DFT results

| compound | symmetry | functional | result | experiment |
|---|---|---|---|---|
| YNb3O6 | P6322 | r2SCAN | mass density 6.03 g/cm3; decomposition energy (negative if stable) -25 meV per atom; atomization energy per atom 7.04 eV atom⁻¹ | - |
| Hg3MoO6 | R-3 | r2SCAN | mass density 9.25 g/cm3; decomposition energy (negative if stable) 180 meV per atom; atomization energy per atom 3.33 eV atom⁻¹ | - |
| RuTeSe | P213 | r2SCAN+rVV10 | mass density 8.61 g/cm3; decomposition energy (negative if stable) 12 meV per atom; atomization energy per atom 4.44 eV atom⁻¹ | - |
| rhombohedral GeSe | R3m | r2SCAN+rVV10 | mass density 5.49 g/cm3; decomposition energy (negative if stable) 54 meV per atom; atomization energy per atom 3.57 eV atom⁻¹ | GeSe (Pnma): cohesive energy = 642 kJ/mol (heats of formation); GeSe (orthorhombic, Pnma): density = 5.6 g/cm³ (298 K) |
| WMoO6 | Pm | r2SCAN+rVV10 | mass density 6.35 g/cm3; decomposition energy (negative if stable) 48 meV per atom; atomization energy per atom 6.10 eV atom⁻¹ | - |
| ScNb5C6 | P-3m1 | r2SCAN | mass density 7.05 g/cm3; decomposition energy (negative if stable) 29 meV per atom; atomization energy per atom 7.51 eV atom⁻¹; total density of states (TDOS) at E_F 0.29 per eV per atom | - |
| InSbTe | P-3m1 | r2SCAN+rVV10 | mass density 6.79 g/cm3; decomposition energy (negative if stable) 140 meV per atom; atomization energy per atom 2.80 eV atom⁻¹; total density of states (TDOS) at E_F 0.45 per eV per atom | - |
| NiSi | Pmmn | r2SCAN | mass density 6.37 g/cm3; atomization energy per atom 5.07 eV atom⁻¹; total density of states (TDOS) at E_F 0.252 per eV per atom | NiSi (Pnma): density = 5.92 g/cm³ |
| K2CoV2O7 | P-421m | r2SCAN+U | mass density 2.92 g/cm3; decomposition energy (negative if stable) -29 meV per atom | - |
| La2BiV2O8(AsO4) | C2/c | r2SCAN | mass density 5.99 g/cm3; atomization energy per atom 5.80 eV atom⁻¹ | - |
| Fe3Pd2SiSe12 | C2/c | r2SCAN | mass density 5.52 g/cm3; decomposition energy (negative if stable) 59 meV per atom; atomization energy per atom 3.48 eV atom⁻¹; total density of states (TDOS) at E_F 0.22 per eV per atom | - |
| ZnGa | I41md | r2SCAN | mass density 6.82 g/cm3; decomposition energy (negative if stable) 66 meV per atom; atomization energy per atom 2.09 eV atom⁻¹; total density of states (TDOS) at E_F 0.24 per eV per atom | - |
| Ti5Si2C3 | R-3m | PBEsol | mass density 4.55 g/cm3; decomposition energy (negative if stable) 5 meV per atom; total density of states (TDOS) at E_F 0.29 per eV per atom | - |
| Ba11InSb2As7 | Iba2 | r2SCAN+rVV10 | mass density 5.44 g/cm3; decomposition energy (negative if stable) -4 meV per atom | - |
| Hf3C2 | P-3m1 | r2SCAN+D4 | mass density 12.56 g/cm3; decomposition energy (negative if stable) 49 meV per atom; total density of states (TDOS) at E_F 0.47 per eV per atom | - |
| Be3B2 | R-3c | r2SCAN | mass density 2.11 g/cm3; atomization energy per atom 4.52 eV atom⁻¹; total density of states (TDOS) at E_F 0.179 per eV per atom | - |